First-principles data

GFN1-xTB (tight binding) gives C4HfSi3 (Amm2, No. 38) (ordered Imm2 structure with 42% unlike-atom pairs) a relative energy E_rel (reference: Amm2 ordering) of 0.004 meV/atom.
HISS gives AgAu2CaIn3Y2 (Cm, No. 8) (remark: doubtful: it includes the strain energy of another functional's geometry) a relative energy E_rel (reference: Amm2 ordering) of -4.674 meV/atom.
r2SCAN+rVV10 predicts that PbSnTe2 (P-1, No. 2) (ordered C2/m structure) (remark: doubtful: it includes the strain energy of another functional's geometry) has a relative energy E_rel (reference: Amm2 ordering) of 1.930 meV/atom.